Calculated properties

With PET-OMat-S (machine-learned potential), we obtain for Al6AsPSb4 in Pm, No. 6 a cell volume per atom of 27.3 Å³/atom.
Calculations on Si substituting for Ga in In3GaP2As2 in P-4m2 (1 in 4) with PBE yield a substitution energy E_sub of 1.14 eV.
With RPBE, we obtain for the (010) surface of SnGeN2 in Ima2 (11.7 Å film) an ionization potential of 4.20 eV.
With PBEsol, we obtain for the CoFe(010) surface in Cmmm, No. 65 (4.0-Å-thick slab) a workfunction of 5.02 eV.
With PBEsol, we obtain for a (001)-oriented film of germania (ca. 7 Å thick, outermost germanium exchanged for tin) a theoretical minimum direct band gap of 0.173 eV.
With WC, we obtain for the AlInO3(100) surface in C2/m, No. 12 (12.6-Å-thick slab) a theoretical minimum direct band gap of 2.520 eV.
With PW91, we obtain for Cu substituting for Zn in CdMg2O4Zn in Pm, No. 6 (1 of 4 replaced) a total spin moment per cell of 1 μB and a maximum local spin moment of 0.568 μB.
With r2SCAN, we obtain for Bi substituting for Se in a sheet of WSSe (14.3% Bi) a total spin moment per cell of 1 μB and a maximum local spin moment of 0.144 μB.